First-principles data

compound, space group, method, compression modulus [GPa]
Cd2SnS2Se, P3m1, PET-OMAD-S (machine-learned potential), 29
SnSi4C5, R3m, PET-MAD-S 1.6 (machine-learned potential), 194